DFT results

oxidation by aqueous H2O2 of the Si–H bond in SiGe modeled as a Si(GeH3)(SiH3)(OH)–H cluster (explicit solvation by 3 extra waters, 1 molar etchant, oxidation in more than one elementary step) was studied in ωB97M-V/C-PCM//B3LYP-D4 (remark: this method missed its lab check; in ωB97M-V/SMD it lies below a neighboring minimum, so is no barrier from that side), where its Gibbs energy of the first transition state relative to the separated reactants (Si-O forms and H transfer, 25 °C) equals 73.3 kJ/mol.
Within optB88-vdW//rev-vdW-DF2, *AlCl3F → *AlCl2F + *Cl on Al3Ta(110) (Al-terminated) (remark: the same calculation in rev-vdW-DF2 missed its lab check) is found to have an activation barrier from the adsorbed reactant of 0.01 eV.
Within r²SCAN, an O atom (bonded to 1 In, 1 Ga and 1 Zn; 3.12 Å from the defect) at an O vacancy holding one H (charge +1; as H on metal; the missing O was bonded to 3 In and 1 Zn; nearest metals Zn at 2.1 Å, In at 2.1 Å, In at 2.6 Å, In at 2.8 Å and Ga at 3.0 Å) in InGaZnO4 in the amorphous state (remark: such values missed their lab check; a learned potential made the glass; the structure isn't a minimum in HSE06) is found to have a quadrupole coupling C_Q of ¹⁷O of 4.95 MHz and a field-gradient asymmetry η of 0.38.
A Ga atom (in C4H10Ga; bonded to 2 C, and to 2 O of the surface) of the adsorbed product of the step O-H* + GaEt3 → O-GaEt2* + C2H6 on hydroxylated wurtzite ZnO(0001), with 5.6 bridging OH per nm² (coverage 0.92 per nm²) was studied in r²SCAN ΔSCF on r²SCAN+rVV10 geometries (remark: not checked against measurements; the slab has an unscreened polarization field; the product may have lower forms), where its core-level Ga 2p3/2 binding-energy shift (relative to Ga bonded to 3 C in gaseous GaEt3) equals -3.16 eV, its initial-state part of the Ga 2p3/2 shift (relative to Ga bonded to 3 C in gaseous GaEt3) equals -2.19 eV and its final-state (screening) part of the Ga 2p3/2 shift (relative to Ga bonded to 3 C in gaseous GaEt3) equals -0.97 eV.
Within ωB97M-V//ωB97X-D3(BJ), gaseous NiCl2(NMe3) (name: dichloro(trimethylamine)nickel) is found to have a change in the anion's energy on relaxing from the neutral's geometry of -0.17 eV.
the surface reaction TiCpCl3(ads) + Al(CH3)2(ads) → TiCpCl2(ads) + Al(CH3)2Cl(ads) on Al-terminated Al3Ti(110) was studied in harmonic transition-state theory on RPBE//rev-vdW-DF2 (remark: an adsorbate has partly split; further bonds break past the saddle), where its log10 of the backward rate constant in s⁻¹ (300 °C, per site at unit coverages) equals 4.2.
the F–Hf pair (neutral atoms, isolated) (state: lowest found, energy reference: free atoms) was studied in scalar-relativistic r²SCAN (remark: not checked against measurements), where its interaction energy (0.5 Å apart) equals 939.3 eV, its interaction energy (0.6 Å apart) equals 509.7 eV and its interaction energy (0.7 Å apart) equals 282.2 eV.
Within r²SCAN, W substituting for Si at the (114)[1-10] symmetric tilt grain boundary in C11b WSi2 (one antisite atom per 0.82 nm²) (remark: not checked against measurements; the fracture surfaces are metastable) is found to have a Rice-Wang change in the work of separation per antisite atom (negative if embrittling) (antisite atom left where the cleavage finds it) of 0.87 eV, a change in the work of separation per area (antisite atom left where the cleavage finds it) of 0.17 J/m² and a free-surface segregation energy from a substitutional site in bulk WSi2 (negative if bound) (antisite atom left where the cleavage finds it) of -2.37 eV.
Within HSE06 on r²SCAN+rVV10 geometries, an unsupported 6-cation-layer ZrO2 (001) slab cleaved from the centrosymmetric orthorhombic Pbcn phase (H2O adsorbed on both surfaces at 1 per 28 Å² each, indexed to lattice parameters 5.0, 5.6 and 5.2 Å) (remark: not checked against measurements) is found to have an energy of the crystal that it was cut from relative to the bulk monoclinic (P21/c) phase of 112.1 meV per cation.
Within rev-vdW-DF2, hexafluorobutadiene adsorbed on bare Ti(0001) (molecular adsorption, coverage 0.84 nm⁻²) (remark: the same calculation in r2SCAN+rVV10 missed its lab check; the program warned about an electronic state; at best metastable, as a reacted form is lower in r2SCAN+rVV10) is found to have an adsorption energy (negative if bound) of -0.50 eV.
Within LAK, CaCu5 (P6/mmm) (remark: not checked against measurements) is found to have a product ρλ of resistivity and mean free path (constant mean free path, along a) of 12.1 ×10⁻¹⁶ Ω m², a product ρλ of resistivity and mean free path (constant mean free path, along c) of 6.73 ×10⁻¹⁶ Ω m² and a product ρλ of resistivity and mean free path (constant mean free path, averaged over directions) of 9.58 ×10⁻¹⁶ Ω m².
Within HSE06 on r²SCAN+rVV10 geometries, Sc/Nb co-substituted Pca2₁ Hf0.5Zr0.5O2 (Sc on 12.5% of cation sites, Nb on 12.5% of cation sites) (cell relaxed to zero stress, single Hf12Zr12Sc4Nb4O64 SQS, all units switched together through Pbcm, oxygen penetrating the cation planes) is found to have a theoretical band gap (at the transition state) of 4.54 eV.